Simulation summary

Formula; Space group; Functional; Bulk modulus K [GPa]
AgK₅As₂; R3̄m; DFT (r2SCAN); 20